Computed values

| Compound | Space group | System | Functional | Result |
|---|---|---|---|---|
| orthorhombic molybdenum triiodide | Pmmn, #59 | - | r2SCAN+rVV10 | net magnetization 0.0 μ_B/atom |
| monoclinic ordered Hf0.5Zr2.5N4 | P21/m, #11 | - | TASK | calculated energy difference ΔEg between the smallest direct and fundamental band gaps in TASK 0.09 eV |
| cubic BaSiSr | F-43m, #216 | - | r2SCAN+rVV10 | net magnetization 0.0 μ_B/atom |
| monoclinic Mo2O16TaY5 | P2/c, #13 | - | DFT (r2SCAN) | ρ_calc 5.90 g cm⁻³; formation energy ΔEcp relative to the most competing phases 32 meV atom⁻¹; cohesive energy 6.82 eV atom⁻¹ |
| Sn4Ge4SeS7 | P21 | - | hybrid DFT (HSE06) | calculated energy gap 1.1 eV |
| Sn2SbAs2 | R-3m | - | DFT (r2SCAN) | root-mean-square Fermi speed ⟨v_F²⟩^(1/2) 11.79 10⁵ m/s; ħω_p,a 7.53 eV; plasma energy along the b direction 7.53 eV; ħω_p,c 8.38 eV |
| orthorhombic As3KSi3 | Cmc21, #36 | - | r2SCAN+rVV10 | net magnetization 0.0 μ_B/atom |
| cubic O4Pd3Sr | Pm-3n, #223 | element: Sr | harmonic phonons in HSE06 (as a correction to r2SCAN's) | HSE06 rms displacement of Sr along one axis at 0 K 0.0356 angstrom; HSE06 rms displacement of Sr along one axis at 298 K 0.065 angstrom |
| Cu3Hg2Ga3Ge4Te16 | P-4 | - | strained cells' levels (r2SCAN, without spin-orbit coupling) | CBM deformation potential E_def 0.8 eV |
| orthorhombic dichromium carbide | Pnnm, #58 | - | DFT (r2SCAN) | K0 127 GPa |
| GeIrSe | Pca21 | - | r2SCAN+rVV10 | K0 157 GPa |
| monoclinic Se4Te | Cc, #9 | - | r2SCAN+D4 | static dielectric constant ε0 16 |
| cubic As4Th3 | I-43d, #220 | - | DFT (r2SCAN) | ρ_calc 9.37 g cm⁻³; formation energy ΔEcp relative to the most competing phases -115 meV atom⁻¹; cohesive energy 5.73 eV atom⁻¹ |
| trigonal BrCu4Ge2HI4 | P-3m1, #164 | - | HSEsol | net magnetization 0.0 μ_B/atom |
| monoclinic La2N4OSi2 | P21, #4 | (10-1) surface plane | DFT-PBEsol | surface energy σ 1.2 J m-2 |
| half-Heusler GaPtTa | - | - | DFT (r2SCAN) | mean atomic volume 18 Å^3/atom |
| lithiated spinel LiO2Ti | - | - | r2SCAN, from the optical spectrum | conduction-electron plasma energy 1.31 eV |
| orthorhombic Al2Be2O5 | Pna21, #33 | - | DD-r2SCANH | calculated energy gap 9.1 eV |
| monoclinic Se2Te7 | P2/c, #13 | - | DFT (r2SCAN) | net magnetization 0.0 μ_B/atom |
| AsP | R3m | - | r2SCAN+D4 | ρ_calc 4.62 g cm⁻³; formation energy ΔEcp relative to the most competing phases 72 meV atom⁻¹; DOS(EF) 0.07 per eV per atom |
| rhombohedral As2Gd2OZn | R-3m, #166 | - | LAK | heat of formation -1.8 eV atom⁻¹ |
| orthorhombic Be2N3P | Cmc21, #36 | temperature: 300 | r2SCAN+rVV10 | lattice thermal conductivity along the c axis at 300 K (BTE, r2SCAN) 144.86 W m⁻¹ K⁻¹ |
| cubic NRuSc3 | Pm-3m, #221 | - | DFT (r2SCAN) | calculated energy gap 0.0 eV |
| cubic trifluoramine oxide | Pa-3, #205 | - | DFT (r2SCAN) | ρ_calc 2.08 g cm⁻³; formation energy ΔEcp relative to the most competing phases -134 meV atom⁻¹; cohesive energy 2.58 eV atom⁻¹ |
| tetragonal Ni13O16V | P4/mmm, #123 | - | r2SCAN+U | calculated energy gap 0.4 eV |
| ZnHf2Zr3Ta2O16 | P-1 | - | DFT (r2SCAN) | calculated Eg (direct) 3.67 eV |
| MgZn2N2 | P-3m1 | - | DFT (r2SCAN) | net magnetization 0.0 μ_B/atom |
| tetragonal AlAs3In2 | I-4m2, #119 | - | HSEsol | high-frequency dielectric constant 10.14; lowest optical phonon frequency at Γ 56 cm^-1; highest zone-centre vibrational frequency including the LO shift 367 cm^-1 |
| In7Si2O8 | Fm-3m | - | DFT-PBEsol | ρ_calc 5.95 g cm⁻³; formation energy ΔEcp relative to the most competing phases 210 meV atom⁻¹; DOS(EF) 0.26 per eV per atom |
| AlTi7N8 | Fm-3m | - | r2SCAN, from the optical spectrum | conduction-electron plasma energy 5.68 eV |
| tetragonal Os4SnTa2Zn | P4/mmm, #123 | element: Sn | harmonic phonons in HSE06 (as a correction to r2SCAN's) | HSE06 frequency of the softest zone-centre optic mode (negative when imaginary) 108 cm^-1; highest zone-centre mode wavenumber from HSE06 neglecting LO/TO splitting 243 cm^-1; minimum phonon frequency over cell-doubling q-points from HSE06 (negative values denote imaginary frequencies) 78 cm^-1; HSE06 imaginary soft-mode frequency (most negative value, 0 if none) 0 cm^-1; phonon ω_max (HSE06) 258 cm^-1; HSE06 mean phonon frequency ⟨ω⟩ 159 cm^-1 |
| Mg3AlO2 | P63/mmc | - | DFT (r2SCAN) | elastic shear modulus 81 GPa; modulus of elasticity in tension 195 GPa |